{"formula": "rhombohedral CaLaZr2O6", "sg": "R32, #155", "case": "lattice fixed to that of CaLaTi2O6", "xc": "r2SCAN", "density of states within about 0.2 eV of the Fermi energy [states/eV per atom]": 0.366}
{"formula": "rhombohedral InB3P3Sb", "sg": "R3m, #160", "xc": "PBEsol", "density of states within about 0.2 eV of the Fermi energy [states/eV per atom]": 0.183, "shear modulus (VRH average) [GPa]": 49.71, "Hill Young's modulus E_H [GPa]": 128.1, "elastic stiffness constant C11 [GPa]": 158.1, "elastic stiffness constant C12 [GPa]": 38.36, "elastic stiffness constant C13 [GPa]": 76.22}
{"formula": "Ta2AuGa", "sg": "Cmm2", "xc": "r2SCAN", "density of states within about 0.2 eV of the Fermi energy [states/eV per atom]": 0.445, "average band velocity magnitude at E_F [10⁵ m/s]": 4.578, "Drude plasma energy ħω_p averaged over directions [eV]": 4.357, "bulk resistivity × MFP, directional mean [10⁻¹⁶ Ω m²]": 16.07}
{"formula": "hexagonal CaLuS2", "sg": "P6_3/mmc, #194", "xc": "HSE06", "density of states within about 0.2 eV of the Fermi energy [states/eV per atom]": 0.325}
{"formula": "orthorhombic Pt3Cd", "sg": "Cmmm, #65", "xc": "HSEsol+SOC", "density of states within about 0.2 eV of the Fermi energy [states/eV per atom]": 0.547, "average band velocity magnitude at E_F [10⁵ m/s]": 5.529}
{"formula": "trigonal Ir3Si2", "sg": "P-3m1, #164", "xc": "WC", "density of states within about 0.2 eV of the Fermi energy [states/eV per atom]": 0.206}
{"formula": "tetragonal HfNi2B2", "sg": "I4/mmm, #139", "xc": "PBEsol", "density of states within about 0.2 eV of the Fermi energy [states/eV per atom]": 0.536, "shear modulus (VRH average) [GPa]": 158.5, "Hill Young's modulus E_H [GPa]": 394.6, "elastic stiffness constant C11 [GPa]": 403.8, "elastic stiffness constant C12 [GPa]": 190.6, "elastic stiffness constant C13 [GPa]": 166.2}
{"formula": "cubic Ni3AgN", "sg": "Pm-3m, #221", "case": "(001) in-plane biaxial strain of +1.5%", "xc": "r2SCAN", "density of states within about 0.2 eV of the Fermi energy [states/eV per atom]": 0.707, "electron spin polarization in an energy window around E_F [%]": -53.48, "largest on-site spin moment [μ_B]": 0.410, "total energy per atom referenced to zero strain [meV per atom]": 4.905, "average in-plane stress (tensile positive) [GPa]": 4.630}
{"formula": "Ti2FeIr2PdAl2", "sg": "P-4m2", "xc": "MN15-L", "density of states within about 0.2 eV of the Fermi energy [states/eV per atom]": 0.487, "electron spin polarization in an energy window around E_F [%]": 0.13, "largest on-site spin moment [μ_B]": 2.372}
{"formula": "orthorhombic NbVN2", "sg": "Pmc2_1, #26", "xc": "PBEsol", "density of states within about 0.2 eV of the Fermi energy [states/eV per atom]": 0.167, "shear modulus (VRH average) [GPa]": 237.5, "Hill Young's modulus E_H [GPa]": 577.6, "polycrystalline Poisson's ratio ν (Hill average)": 0.216, "isotropic aggregate V_P [km s⁻¹]": 9.362, "S-wave velocity of the polycrystalline material [km s⁻¹]": 5.635}
{"formula": "rock-salt InP", "xc": "TM", "density of states within about 0.2 eV of the Fermi energy [states/eV per atom]": 0.511, "average band velocity magnitude at E_F [10⁵ m/s]": 6.907}
{"formula": "tetragonal Hf2NbAg", "sg": "P4/mmm, #123", "xc": "r2SCAN", "density of states within about 0.2 eV of the Fermi energy [states/eV per atom]": 0.943, "average band velocity magnitude at E_F [10⁵ m/s]": 3.935, "Drude plasma energy ħω_p averaged over directions [eV]": 4.979, "basal-plane Drude plasma energy ħω_p [eV]": 5.317, "c-axis unscreened plasma energy [eV]": 4.222, "bulk resistivity × MFP, directional mean [10⁻¹⁶ Ω m²]": 9.358}
{"formula": "MoN", "sg": "P63/mmc", "xc": "vdW-DF3-opt1", "density of states within about 0.2 eV of the Fermi energy [states/eV per atom]": 0.383}
{"formula": "hexagonal AgCu2", "sg": "P6_3/mmc, #194", "xc": "HSEsol", "density of states within about 0.2 eV of the Fermi energy [states/eV per atom]": 0.224}
{"formula": "cubic Lu3AlC", "sg": "Pm-3m, #221", "case": "lattice fixed to that of Sc3AlC", "xc": "HSE06", "density of states within about 0.2 eV of the Fermi energy [states/eV per atom]": 0.099}
{"formula": "LaSi2", "sg": "I41/amd", "case": "on the lattice of YSi2", "xc": "rMS-RPBEl", "density of states within about 0.2 eV of the Fermi energy [states/eV per atom]": 0.388}